Calculated properties

[r2SCAN + defect scattering theory] Mo₅Si₃ in I4/mcm (remark: not checked against measurements; this defect holds the excess only above a site fraction of about 9e-07 at 400 °C): residual resistivity per at.% of excess Si (dilute limit, with Si on Mo's site as the compensating defect, at the 4b Mo site) = 25.6 μΩ cm
[PBEsol + Landauer transport] C11b-MoSi₂(110)/S (7.1 nm⁻²)/C11b-MoSi₂(110) stack, stack order bottom → top, close-packed rows ∥ (remark: the same calculation in r2SCAN missed its lab check on sharp joins of pure metals; an idealized interface; sensitive to the cell, as the crystal has few channels): specific resistance = 9.13 fΩ m², mean electron reflection probability = 52.6 %, Landauer conductance per area = 0.05754 ×10¹⁵ S/m²
[r2SCAN+rVV10] amorphous SiO2 with one OH group to six Si (modelled as Si36O75H6), reaction Si-OH + H2 → Si-H + H2O of one molecule with one Si-OH bond, at one 1.62 Å bond picked as typical, with the attacked Si bonded to 4 O, and the leaving O to 1 H and 1 Si at an angle of 124° to the bond, at the transition state (remark: the glass is a bond-switching model): Bader charge of the attacked Si = 3.21 e, Bader charge of the leaving O = -1.36 e, Bader charge of the molecule's attacking H = -0.56 e, Bader charge of the transferred H = 0.53 e
[rev-vdW-DF2] Al(N(CH3)2)(CH3) adsorbed on Mo(111): net Bader charge on the adsorbate = -0.03 e, work function change on adsorption (one adsorbate per 1.2 nm²) = -0.52 eV, highest harmonic wavenumber of the adsorbate = 2971 cm-1